binary-encounter-Bethe (BEB) theory on Hartree-Fock orbitals with an ωB97M-V threshold gives gaseous LaCl2(OtBu) (name: (tert-butoxo)dichlorolanthanum) (remark: not checked against measurements) a Maxwellian-averaged ionization rate coefficient at an electron temperature of 2 eV of 4.1e-16 m³/s, a Maxwellian-averaged ionization rate coefficient at an electron temperature of 3 eV of 3.9e-15 m³/s, a Maxwellian-averaged ionization rate coefficient at an electron temperature of 5 eV of 2.8e-14 m³/s and a Maxwellian-averaged ionization rate coefficient at an electron temperature of 10 eV of 1.5e-13 m³/s.
binary-encounter-Bethe (BEB) theory on G0W0 levels//ωB97X-D3(BJ) gives gaseous Si(O)MeCl (name: chloro(methyl)oxosilicon) (remark: not checked against measurements) a Maxwellian-averaged ionization rate coefficient at an electron temperature of 2 eV of 1.5e-16 m³/s, a Maxwellian-averaged ionization rate coefficient at an electron temperature of 3 eV of 1.6e-15 m³/s, a Maxwellian-averaged ionization rate coefficient at an electron temperature of 5 eV of 1.2e-14 m³/s and a Maxwellian-averaged ionization rate coefficient at an electron temperature of 10 eV of 6.9e-14 m³/s.
binary-encounter-Bethe (BEB) theory on G0W0 levels//ωB97X-D3(BJ) predicts that gaseous Al(OH)3 (name: trihydroxoaluminium) (remark: not checked against measurements) has a Maxwellian-averaged ionization rate coefficient at an electron temperature of 2 eV of 9e-17 m³/s, a Maxwellian-averaged ionization rate coefficient at an electron temperature of 3 eV of 1e-15 m³/s, a Maxwellian-averaged ionization rate coefficient at an electron temperature of 5 eV of 8.2e-15 m³/s and a Maxwellian-averaged ionization rate coefficient at an electron temperature of 10 eV of 4.9e-14 m³/s.
binary-encounter-Bethe (BEB) theory on G0W0 levels//ωB97X-D3(BJ) gives gaseous SiEtF (name: ethylfluorosilicon) (remark: not checked against measurements) a Maxwellian-averaged ionization rate coefficient at an electron temperature of 2 eV of 3.2e-16 m³/s, a Maxwellian-averaged ionization rate coefficient at an electron temperature of 3 eV of 2.3e-15 m³/s, a Maxwellian-averaged ionization rate coefficient at an electron temperature of 5 eV of 1.4e-14 m³/s and a Maxwellian-averaged ionization rate coefficient at an electron temperature of 10 eV of 7.1e-14 m³/s.
binary-encounter-Bethe (BEB) theory on G0W0 levels//ωB97X-D3(BJ) gives gaseous Fe(CO)(NO) (name: carbonyl(nitrosyl)iron) (remark: not checked against measurements; spin-contaminated) a Maxwellian-averaged ionization rate coefficient at an electron temperature of 2 eV of 4.8e-16 m³/s, a Maxwellian-averaged ionization rate coefficient at an electron temperature of 3 eV of 2.8e-15 m³/s, a Maxwellian-averaged ionization rate coefficient at an electron temperature of 5 eV of 1.5e-14 m³/s and a Maxwellian-averaged ionization rate coefficient at an electron temperature of 10 eV of 6.9e-14 m³/s.
binary-encounter-Bethe (BEB) theory on G0W0 levels//ωB97X-D3(BJ) gives gaseous BH(NMe2) (name: (dimethylamido)hydridoboron) (remark: not checked against measurements) a Maxwellian-averaged ionization rate coefficient at an electron temperature of 2 eV of 4.4e-16 m³/s, a Maxwellian-averaged ionization rate coefficient at an electron temperature of 3 eV of 2.7e-15 m³/s, a Maxwellian-averaged ionization rate coefficient at an electron temperature of 5 eV of 1.5e-14 m³/s and a Maxwellian-averaged ionization rate coefficient at an electron temperature of 10 eV of 7.6e-14 m³/s.
binary-encounter-Bethe (BEB) theory on G0W0 levels//ωB97X-D3(BJ) predicts that gaseous Pt(CO)3(py) (name: tricarbonyl(pyridine)platinum) (remark: not checked against measurements) has a Maxwellian-averaged ionization rate coefficient at an electron temperature of 2 eV of 1.2e-15 m³/s, a Maxwellian-averaged ionization rate coefficient at an electron temperature of 3 eV of 7.6e-15 m³/s, a Maxwellian-averaged ionization rate coefficient at an electron temperature of 5 eV of 4.2e-14 m³/s and a Maxwellian-averaged ionization rate coefficient at an electron temperature of 10 eV of 2.1e-13 m³/s.
binary-encounter-Bethe (BEB) theory on G0W0 levels//ωB97X-D3(BJ) predicts that gaseous La(iPr-fmd)2 (name: bis(N,N'-diisopropylformamidinato)lanthanum) (remark: not checked against measurements) has a Maxwellian-averaged ionization rate coefficient at an electron temperature of 2 eV of 8.4e-15 m³/s, a Maxwellian-averaged ionization rate coefficient at an electron temperature of 3 eV of 2.9e-14 m³/s, a Maxwellian-averaged ionization rate coefficient at an electron temperature of 5 eV of 1.1e-13 m³/s and a Maxwellian-averaged ionization rate coefficient at an electron temperature of 10 eV of 4.5e-13 m³/s.
binary-encounter-Bethe (BEB) theory on G0W0 levels//ωB97X-D3(BJ) gives gaseous Ir(thd) (name: (2,2,6,6-tetramethyl-3,5-heptanedionato)iridium) (remark: not checked against measurements) a Maxwellian-averaged ionization rate coefficient at an electron temperature of 2 eV of 3.1e-15 m³/s, a Maxwellian-averaged ionization rate coefficient at an electron temperature of 3 eV of 1.6e-14 m³/s, a Maxwellian-averaged ionization rate coefficient at an electron temperature of 5 eV of 7.6e-14 m³/s and a Maxwellian-averaged ionization rate coefficient at an electron temperature of 10 eV of 3.3e-13 m³/s.
binary-encounter-Bethe (BEB) theory on G0W0 levels//ωB97X-D3(BJ) gives gaseous GaH(OtBu) (name: (tert-butoxo)hydridogallium) (remark: not checked against measurements) a Maxwellian-averaged ionization rate coefficient at an electron temperature of 2 eV of 5e-16 m³/s, a Maxwellian-averaged ionization rate coefficient at an electron temperature of 3 eV of 3.6e-15 m³/s, a Maxwellian-averaged ionization rate coefficient at an electron temperature of 5 eV of 2.3e-14 m³/s and a Maxwellian-averaged ionization rate coefficient at an electron temperature of 10 eV of 1.2e-13 m³/s.
binary-encounter-Bethe (BEB) theory on G0W0 levels//ωB97X-D3(BJ) gives gaseous BMe2(O2CH) (name: (formato)dimethylborane) (remark: not checked against measurements) a Maxwellian-averaged ionization rate coefficient at an electron temperature of 2 eV of 1.4e-16 m³/s, a Maxwellian-averaged ionization rate coefficient at an electron temperature of 3 eV of 1.6e-15 m³/s, a Maxwellian-averaged ionization rate coefficient at an electron temperature of 5 eV of 1.3e-14 m³/s and a Maxwellian-averaged ionization rate coefficient at an electron temperature of 10 eV of 7.9e-14 m³/s.
binary-encounter-Bethe (BEB) theory on G0W0 levels//ωB97X-D3(BJ) predicts that gaseous Ru(EtCp)(CO) (name: carbonyl(ethylcyclopentadienyl)ruthenium) (remark: not checked against measurements) has a Maxwellian-averaged ionization rate coefficient at an electron temperature of 2 eV of 1.9e-15 m³/s, a Maxwellian-averaged ionization rate coefficient at an electron temperature of 3 eV of 1e-14 m³/s, a Maxwellian-averaged ionization rate coefficient at an electron temperature of 5 eV of 5.1e-14 m³/s and a Maxwellian-averaged ionization rate coefficient at an electron temperature of 10 eV of 2.2e-13 m³/s.
binary-encounter-Bethe (BEB) theory on G0W0 levels//ωB97X-D3(BJ) predicts that gaseous Ta(NtBu)(NH2) (name: amido(tert-butylimido)tantalum) (remark: not checked against measurements) has a Maxwellian-averaged ionization rate coefficient at an electron temperature of 2 eV of 2.2e-15 m³/s, a Maxwellian-averaged ionization rate coefficient at an electron temperature of 3 eV of 1.1e-14 m³/s, a Maxwellian-averaged ionization rate coefficient at an electron temperature of 5 eV of 4.8e-14 m³/s and a Maxwellian-averaged ionization rate coefficient at an electron temperature of 10 eV of 2e-13 m³/s.
binary-encounter-Bethe (BEB) theory on G0W0 levels//ωB97X-D3(BJ) predicts that gaseous AlBr3(CO) (name: tribromo(carbonyl)aluminium) (remark: not checked against measurements) has a Maxwellian-averaged ionization rate coefficient at an electron temperature of 2 eV of 5e-16 m³/s, a Maxwellian-averaged ionization rate coefficient at an electron temperature of 3 eV of 4.4e-15 m³/s, a Maxwellian-averaged ionization rate coefficient at an electron temperature of 5 eV of 2.8e-14 m³/s and a Maxwellian-averaged ionization rate coefficient at an electron temperature of 10 eV of 1.4e-13 m³/s.
binary-encounter-Bethe (BEB) theory on G0W0 levels//ωB97X-D3(BJ) gives gaseous SiMe3(SMe) (name: (methanethiolato)trimethylsilane) (remark: not checked against measurements) a Maxwellian-averaged ionization rate coefficient at an electron temperature of 2 eV of 6.2e-16 m³/s, a Maxwellian-averaged ionization rate coefficient at an electron temperature of 3 eV of 4.8e-15 m³/s, a Maxwellian-averaged ionization rate coefficient at an electron temperature of 5 eV of 3e-14 m³/s and a Maxwellian-averaged ionization rate coefficient at an electron temperature of 10 eV of 1.5e-13 m³/s.
binary-encounter-Bethe (BEB) theory on G0W0 levels//ωB97X-D3(BJ) predicts that gaseous W(CO)5(CNMe) (name: pentacarbonyl(methyl isocyanide)tungsten) (remark: not checked against measurements) has a Maxwellian-averaged ionization rate coefficient at an electron temperature of 2 eV of 1.6e-15 m³/s, a Maxwellian-averaged ionization rate coefficient at an electron temperature of 3 eV of 8.7e-15 m³/s, a Maxwellian-averaged ionization rate coefficient at an electron temperature of 5 eV of 4.3e-14 m³/s and a Maxwellian-averaged ionization rate coefficient at an electron temperature of 10 eV of 2e-13 m³/s.
binary-encounter-Bethe (BEB) theory on G0W0 levels//ωB97X-D3(BJ) predicts that gaseous Al(OSiH3) (name: (siloxo)aluminium) (remark: not checked against measurements) has a Maxwellian-averaged ionization rate coefficient at an electron temperature of 2 eV of 4.2e-16 m³/s, a Maxwellian-averaged ionization rate coefficient at an electron temperature of 3 eV of 2.9e-15 m³/s, a Maxwellian-averaged ionization rate coefficient at an electron temperature of 5 eV of 1.7e-14 m³/s and a Maxwellian-averaged ionization rate coefficient at an electron temperature of 10 eV of 7.6e-14 m³/s.
binary-encounter-Bethe (BEB) theory on G0W0 levels//ωB97X-D3(BJ) predicts that gaseous AlHBr2 (name: dibromohydridoaluminium) (remark: not checked against measurements) has a Maxwellian-averaged ionization rate coefficient at an electron temperature of 2 eV of 3.1e-16 m³/s, a Maxwellian-averaged ionization rate coefficient at an electron temperature of 3 eV of 2.9e-15 m³/s, a Maxwellian-averaged ionization rate coefficient at an electron temperature of 5 eV of 1.9e-14 m³/s and a Maxwellian-averaged ionization rate coefficient at an electron temperature of 10 eV of 9.4e-14 m³/s.
binary-encounter-Bethe (BEB) theory on G0W0 levels//ωB97X-D3(BJ) gives gaseous HfEt(NMe2)3 (name: tris(dimethylamido)(ethyl)hafnium) (remark: not checked against measurements) a Maxwellian-averaged ionization rate coefficient at an electron temperature of 2 eV of 1.6e-15 m³/s, a Maxwellian-averaged ionization rate coefficient at an electron temperature of 3 eV of 1e-14 m³/s, a Maxwellian-averaged ionization rate coefficient at an electron temperature of 5 eV of 5.9e-14 m³/s and a Maxwellian-averaged ionization rate coefficient at an electron temperature of 10 eV of 2.8e-13 m³/s.
binary-encounter-Bethe (BEB) theory on G0W0 levels//ωB97X-D3(BJ) predicts that gaseous FeI(CO)4 (name: tetracarbonyliodoiron) (remark: not checked against measurements) has a Maxwellian-averaged ionization rate coefficient at an electron temperature of 2 eV of 7.9e-16 m³/s, a Maxwellian-averaged ionization rate coefficient at an electron temperature of 3 eV of 5e-15 m³/s, a Maxwellian-averaged ionization rate coefficient at an electron temperature of 5 eV of 2.7e-14 m³/s and a Maxwellian-averaged ionization rate coefficient at an electron temperature of 10 eV of 1.3e-13 m³/s.
binary-encounter-Bethe (BEB) theory on G0W0 levels//ωB97X-D3(BJ) gives gaseous HfCl3Br (name: bromotrichlorohafnium) (remark: not checked against measurements) a Maxwellian-averaged ionization rate coefficient at an electron temperature of 2 eV of 3.1e-16 m³/s, a Maxwellian-averaged ionization rate coefficient at an electron temperature of 3 eV of 3.2e-15 m³/s, a Maxwellian-averaged ionization rate coefficient at an electron temperature of 5 eV of 2.4e-14 m³/s and a Maxwellian-averaged ionization rate coefficient at an electron temperature of 10 eV of 1.3e-13 m³/s.
binary-encounter-Bethe (BEB) theory on G0W0 levels//ωB97X-D3(BJ) predicts that gaseous MoCl3(NH2) (name: amidotrichloromolybdenum) (remark: not checked against measurements) has a Maxwellian-averaged ionization rate coefficient at an electron temperature of 2 eV of 4.9e-16 m³/s, a Maxwellian-averaged ionization rate coefficient at an electron temperature of 3 eV of 4.1e-15 m³/s, a Maxwellian-averaged ionization rate coefficient at an electron temperature of 5 eV of 2.6e-14 m³/s and a Maxwellian-averaged ionization rate coefficient at an electron temperature of 10 eV of 1.3e-13 m³/s.
binary-encounter-Bethe (BEB) theory on Hartree-Fock orbitals with an ωB97M-V threshold predicts that gaseous TiMeF2 (name: difluoro(methyl)titanium) (remark: not checked against measurements) has a Maxwellian-averaged ionization rate coefficient at an electron temperature of 2 eV of 1.3e-16 m³/s.
binary-encounter-Bethe (BEB) theory on G0W0 levels//ωB97X-D3(BJ) gives gaseous NiCl(OH) (name: chloro(hydroxo)nickel) (remark: not checked against measurements) a Maxwellian-averaged ionization rate coefficient at an electron temperature of 2 eV of 1.3e-16 m³/s, a Maxwellian-averaged ionization rate coefficient at an electron temperature of 3 eV of 1.3e-15 m³/s, a Maxwellian-averaged ionization rate coefficient at an electron temperature of 5 eV of 9.2e-15 m³/s and a Maxwellian-averaged ionization rate coefficient at an electron temperature of 10 eV of 5.1e-14 m³/s.